DFT results

Calculations on an added F atom (bonded to 1 Si at 1.62 Å; 0.2 Å into the Si from the interface) at an N vacancy with added 2 F (charge 0; spin moment 1 μB; at the interface) in a stack of Si3N4 on Si(001) with hybrid DFT (HSE06) (remark: one small model of the interface) yield a q_IAO(F) in the ground state of -0.55 e.